Simulation summary

Task: estimate the r2SCAN+rVV10 result for the etch step *Ga + *NH + HF(g) + HF(g) → *Ga-F + *NH-H + HF(g) (HF splitting its H-F bond over Ga and NH, with a second HF as the proton's relay) on GaN(10-10) surface with one NH2 on every surface Ga atom and one H on every surface N atom (0.99 nm² surface cell) (remark: not checked against measurements; other bonds change too).
Answer: net energy change from isolated reactants to isolated products -0.46 eV

Task: estimate the HSE06 hybrid DFT result for an As_2O≡Ga• centre near the interface of Al2O3 on cation-terminated In0.5Ga0.5As(001) (0.5 Å into the In0.5Ga0.5As from interface 2, the lower cation-terminated (001) face of In0.5Ga0.5As against Al2O3, total charge 0, reaction: Ga• + H2 → Ga-H + H) (remark: one path at one site in one model; not checked against measurements).
Answer: ΔE_rxn (separated reactants → separated products) 1.54 eV